Simulation summary

monoclinic polymorph of HfO₂ (space group P21/c), stress-free | DFT-HSE06 | mean strain-clamped static permittivity, electronic plus ionic: 17.0 | lowest eigenvalue of the clamped static dielectric tensor: 14.3 | intermediate principal static dielectric constant at constant strain: 17.4 | largest eigenvalue of the static dielectric tensor at fixed strain: 19.2
Sc/Nb co-doped tetragonal Hf₀.₅Zr₀.₅O₂ (P42/nmc) with 12.5% Sc and 12.5% Nb on the cation sites, stress-free, one quasi-random Hf12Zr12Sc4Nb4O64 cell | DFT-PBEsol (remark: the same calculation in r2SCAN+rVV10 missed its lab check) | mean strain-clamped static permittivity, electronic plus ionic: 56.2 | lowest eigenvalue of the clamped static dielectric tensor: 20.5 | intermediate principal static dielectric constant at constant strain: 56.9 | largest eigenvalue of the static dielectric tensor at fixed strain: 91.0